DFT results

crystal, symmetry, case, functional, ΔEf [eV]
AlGa2P3, I-4m2, "neutral Al vacancy, 30-atom cell, from the pure elements", DFT-PBEsol, 4.9